Calculated properties

Crystal & System & Theory & Remark & Result \\
\hline
Cl substituting for Si at the coincidence interface of Si-terminated NiSi2(111) with O-terminated α-quartz SiO2(0001) & substituting for Si 1.1 Å from the interface plane, one solute atom per 0.88 nm², matched at 7:4 surface cells, rotated by 19.1°, SiO2 strained by 2.4% and 2.4% & r2SCAN meta-GGA & not checked against measurements; an idealized interface, with no sites tried inside the SiO2; the partner has distorted; the solute relaxes over 1 Å off that site & E_seg relative to a substitutional site in bulk NiSi2 (negative if bound) -2.33 eV \\
Cu substitution for Si at the Si-terminated NiSi2(111) ∥ N-terminated TiN(111) CSL interface & one solute atom per 0.88 nm², matched at 7:12 surface cells, rotated by 10.9°, TiN strained by -2.8% and -2.8% & RPBE & not checked against measurements; an idealized interface, with no sites tried inside the TiN & lowest segregation energy, referenced to a substitutional site in bulk NiSi2 (negative values favour segregation) 0.41 eV \\
Cl incorporated on the Si sublattice where Si-terminated NiSi2(111) meets Ta-terminated WC-type TaN(0001) in a coincidence lattice & substituting for Si 1.4 Å from the interface plane, one solute atom per 0.88 nm², matched at 7:12 surface cells, rotated by 10.9°, TaN strained by -1% and -1% & r2SCAN meta-GGA & not checked against measurements; an idealized interface, with no sites tried inside the TaN; the solute relaxes over 1 Å off that site & E_seg relative to a substitutional site in bulk NiSi2 (negative if bound) -0.58 eV \\